Formula; Functional; Remark; Result
I41/amd YSi2(103) on C2/c GdNbO4(010); r2SCAN+rVV10; this method failed a lab check: work of separation; ideal work of separation (W_sep) 0.65 J/m^2
cubic LaAlO3(110) on Ni(100); r2SCAN+rVV10; this method missed its lab check; high-frequency relative permittivity ε_∞ of the film normal to the interface 4.47
crystalline Ni3Pd gate on a-HfO2, interfacial oxygen 2 nm⁻²; r2SCAN with HSE06 band edges; "a learned potential made the glass; doubtful"; E_F − E_v at the interface 3.02 eV
Pb0.5Sr0.5HfO3–SrSnO3 heterointerface, strained to PrScO3 (001); a dielectric-dependent hybrid with spin–orbit coupling; this method failed a lab check: barrier for electrons; band offset CBM(SrSnO3) − CBM(Sr0.5Pb0.5HfO3) -1.270 eV